First-principles data

Formula & Symmetry & System & Method & Result \\
\hline
orthorhombic Al4 As1 Ga1 N4 & Imm2 & - & DFT (PBEsol) & lowest zone-center optical phonon frequency (negative if imaginary) 85.79 cm⁻¹ \\
tetragonal Al2 Hf1 Ti1 & P4/mmm & - & HSE06 hybrid DFT & lowest zone-center optical phonon frequency (negative if imaginary) 218.4 cm⁻¹ \\
orthorhombic Hg1 Se2 Zn1 & Pmc2_1 & in the HgCdSe2 lattice & r2SCAN meta-GGA & lowest zone-center optical phonon frequency (negative if imaginary) 24.96 cm⁻¹ \\
triclinic Be1 Cu2 S3 Se1 Sn1 & P1 & - & DFT (PBEsol) & lowest zone-center optical phonon frequency (negative if imaginary) 72.29 cm⁻¹ \\
rhombohedral N2 Sc2 Zr1 & R-3m & - & PET-MAD-S 1.6 (machine-learned potential) & lowest zone-center optical phonon frequency (negative if imaginary) 150.3 cm⁻¹ \\
trigonal Cd1 S4 Se2 Zn5 & P3m1 & - & DFT (PBEsol) & lowest zone-center optical phonon frequency (negative if imaginary) 31.38 cm⁻¹; ⟨ε∞⟩ 6.577; directionally averaged long-wavelength refractive index 2.565 \\
trigonal Cd1 Cl2 H2 O2 Zn1 & P3m1 & - & r2SCAN meta-GGA & lowest zone-center optical phonon frequency (negative if imaginary) 30.72 cm⁻¹; ⟨ε∞⟩ 3.352; directionally averaged long-wavelength refractive index 1.831; signed birefringence (nε − nω) -0.085 \\
Mg4STe3 & Cm & +1% biaxial strain in the (001) plane & r2SCAN meta-GGA & lowest zone-center optical phonon frequency (negative if imaginary) 46.91 cm⁻¹; ⟨ε∞⟩ 4.770; directionally averaged long-wavelength refractive index 2.184 \\